Computed values

compound; space group; method; formation energy [eV atom⁻¹]
Hf3GeSi5; Cmcm, orthorhombic; r2SCAN; -0.55
CsLiSnS3; P-1, triclinic; r2SCAN+rVV10; -1.08
AgCdZnTe3; P-3m1, trigonal; r2SCAN+rVV10; -0.26
Zr7VFeNi7As8; Pm; r2SCAN; -0.86